The (11$\bar{2}$0) facet of ordered Mg$_{0.25}$Cd$_{0.75}$Te [R3m] (4.6 Å film) was studied in PBEsol, where its nearest-neighbor distance averaged over all atoms equals 2.732 Å, its film thickness t from the outermost nuclear positions equals 2.813 Å and its shortest nearest-neighbor distance equals 2.719 Å.

Within PBE, the (100) facet of platinum palladium fluoride PtPdF$_{8}$ [C2] (6.7 Å film) is found to have a nearest-neighbor distance averaged over all atoms of 1.915 Å, a film thickness t from the outermost nuclear positions of 6.213 Å and a shortest nearest-neighbor distance of 1.878 Å.

Within PBE, the (11$\bar{2}$0) facet of zinc tin nitride ZnSnN$_{2}$ [R3m] (5.1 Å film) is found to have a nearest-neighbor distance averaged over all atoms of 1.979 Å, a film thickness t from the outermost nuclear positions of 3.529 Å and a shortest nearest-neighbor distance of 1.935 Å.

The (010) facet of Al$_{3}$Ga$_{3}$As$_{4}$Sb$_{2}$ [Cm] (18.8 Å film) was studied in r2SCAN, where its nearest-neighbor distance averaged over all atoms equals 2.484 Å, its film thickness t from the outermost nuclear positions equals 16.97 Å and its shortest nearest-neighbor distance equals 2.443 Å.

Within PBEsol, the (10$\bar{1}$0) facet of magnesium sulfide MgS [P6$_{3}$mc] (6.9 Å film) is found to have a nearest-neighbor distance averaged over all atoms of 2.374 Å, a film thickness t from the outermost nuclear positions of 6.707 Å and a shortest nearest-neighbor distance of 2.330 Å.

Within PBE+D3(BJ), a sheet of MgZnBr4 [C2/m] (3 layers) is found to have a nearest-neighbor distance averaged over all atoms of 2.640 Å, a distance between the outermost atomic planes of 15.59 Å and an average interlayer spacing of 6.281 Å.

The (110) facet of intermetallic Fe$_{2}$PtNi [Pmmm] (4.2 Å film) was studied in PBEsol, where its nearest-neighbor distance averaged over all atoms equals 2.433 Å, its film thickness t from the outermost nuclear positions equals 2.156 Å and its shortest nearest-neighbor distance equals 2.393 Å.

The (001) surface of MnP-type NiSi [Pnma] (11.0 Å film) was studied in PBEsol, where its nearest-neighbor distance averaged over all atoms equals 2.259 Å, its film thickness t from the outermost nuclear positions equals 9.519 Å and its shortest nearest-neighbor distance equals 2.222 Å.

Within PBEsol, a (001) film of strontium silicide SrSi$_{2}$ (about 8 Å thick, with Pb for the outermost Si) is found to have a nearest-neighbor distance averaged over all atoms of 2.680 Å, a distance between the outermost atomic planes of 8.248 Å and a separation between a replacement atom and the closest atom in the rest of the thin film of 2.740 Å.

The (110) surface of zinc-blende TiC [F-43m] (11.6 Å film) was studied in PBEsol, where its nearest-neighbor distance averaged over all atoms equals 1.994 Å, its film thickness t from the outermost nuclear positions equals 9.830 Å and its shortest nearest-neighbor distance equals 1.961 Å.

The (11$\bar{2}$0) facet of ordered Cd$_{0.5}$Zn$_{0.5}$Te [R3m] (9.0 Å film) was studied in PBE, where its nearest-neighbor distance averaged over all atoms equals 2.690 Å, its film thickness t from the outermost nuclear positions equals 7.566 Å and its shortest nearest-neighbor distance equals 2.628 Å.

Within PBEsol, the (100) facet of AlB$_{2}$N$_{3}$ [I$\bar{4}$m2] (8.1 Å film) is found to have a nearest-neighbor distance averaged over all atoms of 1.588 Å, a film thickness t from the outermost nuclear positions of 6.965 Å and a shortest nearest-neighbor distance of 1.492 Å.

Within PBE, the (001) surface of HfMoSi [Pnma] (16.4 Å film) is found to have a nearest-neighbor distance averaged over all atoms of 2.586 Å, a film thickness t from the outermost nuclear positions of 14.74 Å and a shortest nearest-neighbor distance of 2.489 Å.

Within PBE, the (11$\bar{2}$0) facet of titanium niobium nitride TiNbN$_{2}$ [P3m1] (9.6 Å film) is found to have a nearest-neighbor distance averaged over all atoms of 1.956 Å, a film thickness t from the outermost nuclear positions of 8.164 Å and a shortest nearest-neighbor distance of 1.899 Å.

Within PBEsol, the (010) facet of indium gallium aluminum arsenide InGaAlAs$_{3}$ [Imm2] (6.2 Å film) is found to have a nearest-neighbor distance averaged over all atoms of 2.494 Å, a film thickness t from the outermost nuclear positions of 4.721 Å and a shortest nearest-neighbor distance of 2.451 Å.

Within PBE, the (100) facet of potassium lanthanum titanium oxide KLaTi$_{2}$O$_{6}$ [I$\bar{4}$2m] (5.5 Å film) is found to have a nearest-neighbor distance averaged over all atoms of 1.988 Å, a film thickness t from the outermost nuclear positions of 4.628 Å and a shortest nearest-neighbor distance of 1.781 Å.